Pb₆SSe₂Te₃ [C2/m, No. 12], under biaxial strain of +2.4% in the (001) plane
functional: GFN1-xTB (tight binding)
energy relative to the unstrained cell: 8.014 meV/atom
mean in-plane stress, positive in tension: 1.945 GPa